Compound  System  Theory  Remark  Molecular ΔE_ads (negative for binding) [eV]
a-SiO2 with a surface OH coverage of 4.1 per nm²  tricarbonyl(trimethylenemethane)ruthenium adsorbed on a full inhibitor layer of 1,2,4-triazole (bound by triazole + OH* → C2H2N3* + H2O; 3.4 per nm²), in-plane cell area 1.45 nm²  ωB97M-V//r²SCAN+rVV10  not checked against measurements; one patch of a glass that a learned potential made; the slab has a lower form  -0.64